DFT results

Sr₂Sc₂Ge₂O (space group I4/mmm, No. 139)
functional: HSE06
calculated energy gap: 0.0 eV

LuMgCrS₄ (space group Imma, No. 74)
functional: HSE06
calculated energy gap: 2.4 eV

Al₂SeS₂ (space group I4₁md, No. 109)
functional: DD-RSH-CAM with spin-orbit coupling
calculated energy gap: 4.6 eV

Li₂ZrTeO₆ (space group R3, No. 146)
functional: HSE06
calculated energy gap: 4.9 eV
experimental value: band gap = 4.06 eV